Simulation summary

| compound | symmetry | system | lab value | method | calculated band gap [eV] |
|---|---|---|---|---|---|
| W$_{2}$TaNbSi$_{2}$ | Fmm2, no. 42 | on the lattice of HfTaW2Si2 | - | HSE06 | 0.00 |
| Y$_{2}$GeO$_{5}$ | Cmc2$_{1}$, no. 36 | - | - | HSE06 | 3.92 |
| P$_{2}$Te$_{5}$ | C2/m, no. 12 | - | - | HSE06+D3(BJ) | 0.00 |
| MgPdO3 | R-3 | - | - | DD-r²SCANH | 3.19 |
| full-Heusler SnCo$_{2}$Mn | - | +3% biaxial strain in the (001) plane, other dimensions held | - | HSE06 | 0.00 |
| CuLiS | P6$_{3}$/mmc, no. 194 | - | CuLiS (phase not stated): optical gap = 2.5 eV (forbidden direct transition assumed, sputtered film, optical transmission and reflection) | HSE06 | 2.15 |
| GaAlN2 | P4/nmm | at 8 GPa | - | r2SCAN | 2.88 |
| ordered Sn$_{0.125}$Si$_{0.875}$ | Cm, no. 8 | - | - | r²SCAN0 | 1.58 |